Computed values

With TASK, we obtain for interstitial H near the interface of amorphous Al2O3 on ZnO(11-20) (on the a-Al2O3 side, 2.7 Å from interface 1, bonds: 1 O at charge +1, 2 Al at charge -1) (remark: one site in one model; one charge is only metastable; not converged with the cell's size; the same calculation in HSE06 missed its lab check) a transition level above valence band of ZnO (+1/0) of 5.29 eV and a transition level above valence band of ZnO (+1/-1) of 2.78 eV.

With r2SCAN on r2SCAN+rVV10 geometries, we obtain for a surface Hf atom (bonded to 5 O and N, and to S of the adsorbate; 1.3 Å below the adsorbate-free surface's top heavy atom) beside intact adsorbed H2S on aminated m-HfO2(001) (3.8 μ-NH2 nm⁻², 3.8 μ-OH nm⁻²) (coverage 0.95 × 10¹⁴ cm⁻²) (remark: the surface is metastable, as it has a lower form) a Bader charge of Hf (ground state) of 2.58 e and a Bader charge of Hf (with the core hole, counting its charge) of 2.69 e.